At the LC-ωPBE-D3(BJ)/SMD//B3LYP-D4 level, the aqueous cleavage of the Zn-O bond of Zn(OH)(H2O)2-OGa(OH)2(H2O) (a cluster model of an oxide of In, Ga, Zn or Sn, such as IGZO or ITO) by F⁻ (3 additional explicit H₂O, etchant at 1 mol L⁻¹, path starting with binding of the new group at the metal center) (remark: this method missed its lab check; the metal has fewer neighbors than in many solids, so may react far more easily than its film; the metal may hold too few waters; ωB97M-V's barriers on metals are below measured ones; forms with a further bridge, which can be much lower, were left out) shows a ΔG‡ at 25 °C (maximum rise in G from the reactants or any prior minimum) of 36.5 kJ mol⁻¹ and a lg(k/s⁻¹) per bond from Eyring theory at 25 °C and c(etchant) = 1 mol/L of 6.4.
At the PBEsol ΔSCF on r2SCAN+rVV10 geometries level, a surface Ir atom (bonded to 9 Ir, and to S of the adsorbate; 0.1 Å above the adsorbate-free surface's top heavy atom; one of 3 alike) beside adsorbed atomic S on bare Ir(111) (coverage 0.98 per nm²) shows an E_B(Ir 4f7/2) (E_F = 0, calibrated to one experimental line) of 60.56 eV and a ΔBE(Ir 4f7/2) vs. the substrate peak of -0.25 eV.